Calculations on orthorhombic Pt$_2$Pd$_4$Ni [Cmmm, no. 65] with r²SCAN yield a mean Bader effective charge Q$_B$ of Ni of 0.35 e, a mean Bader effective charge Q$_B$ of Pd of -0.06 e and a mean Bader effective charge Q$_B$ of Pt of -0.05 e. With r²SCAN+rVV10, we obtain for cubic Cs$_2$SBr$_6$ [Fm-3m, no. 225] a mean Bader effective charge Q$_B$ of Cs of 0.85 e, a mean Bader effective charge Q$_B$ of S of 0.52 e and a mean Bader effective charge Q$_B$ of Br of -0.37 e. Calculations on orthorhombic GaBa$_2$TeS$_5$ [Cmc2$_1$, no. 36] with r²SCAN+rVV10 yield a mean Bader effective charge Q$_B$ of Ba of 1.50 e, a mean Bader effective charge Q$_B$ of Ga of 1.24 e, a mean Bader effective charge Q$_B$ of Te of 0.94 e and a mean Bader effective charge Q$_B$ of S of -1.03 e. Calculations on triclinic Al$_9$Mn$_2$PbSrBaO$_{20}$ [P1, no. 1] with r²SCAN+U yield a mean Bader effective charge Q$_B$ of Ba of 1.66 e, a mean Bader effective charge Q$_B$ of Sr of 1.68 e, a mean Bader effective charge Q$_B$ of Pb of 1.43 e, a mean Bader effective charge Q$_B$ of Mn of 1.95 e, a mean Bader effective charge Q$_B$ of Al of 2.57 e and a mean Bader effective charge Q$_B$ of O of -1.59 e. Calculations on LaMgAg2Al [I-4m2] with r²SCAN yield a mean Bader effective charge Q$_B$ of La of 1.54 e, a mean Bader effective charge Q$_B$ of Mg of 1.45 e, a mean Bader effective charge Q$_B$ of Ag of -1.72 e and a mean Bader effective charge Q$_B$ of Al of 0.46 e. With r²SCAN+rVV10, we obtain for monoclinic DyNa$_3$I$_6$ [C2, no. 5] a mean Bader effective charge Q$_B$ of Na of 0.86 e, a mean Bader effective charge Q$_B$ of Dy of 1.92 e and a mean Bader effective charge Q$_B$ of I of -0.75 e. Calculations on tetragonal BiAg$_2$Ca$_5$ [I4/mcm, no. 140] with r²SCAN yield a mean Bader effective charge Q$_B$ of Ca of 1.26 e, a mean Bader effective charge Q$_B$ of Ag of -1.97 e and a mean Bader effective charge Q$_B$ of Bi of -2.37 e. With r²SCAN, we obtain for V3NiP4 [Pm] a mean Bader effective charge Q$_B$ of V of 1.17 e, a mean Bader effective charge Q$_B$ of Ni of 0.20 e and a mean Bader effective charge Q$_B$ of P of -0.93 e. With r²SCAN, we obtain for orthorhombic TiHf$_2$C$_2$ [Pmmn, no. 59] a mean Bader effective charge Q$_B$ of Hf of 1.69 e, a mean Bader effective charge Q$_B$ of Ti of 0.96 e and a mean Bader effective charge Q$_B$ of C of -2.17 e. Calculations on monoclinic Pb$_3$Sb$_8$S$_{15}$ [C2/c, no. 15] with r²SCAN+rVV10 yield a mean Bader effective charge Q$_B$ of Pb of 1.12 e, a mean Bader effective charge Q$_B$ of Sb of 1.25 e and a mean Bader effective charge Q$_B$ of S of -0.89 e. With r²SCAN, we obtain for tetragonal Mo$_3$Zr [P4/mmm, no. 123] a mean Bader effective charge Q$_B$ of Zr of 1.10 e and a mean Bader effective charge Q$_B$ of Mo of -0.37 e. With r²SCAN, we obtain for monoclinic Sn$_3$Nb$_2$Y$_4$C$_3$ [C2/c, no. 15] a mean Bader effective charge Q$_B$ of Y of 1.65 e, a mean Bader effective charge Q$_B$ of Nb of 1.32 e, a mean Bader effective charge Q$_B$ of Sn of -1.02 e and a mean Bader effective charge Q$_B$ of C of -2.06 e.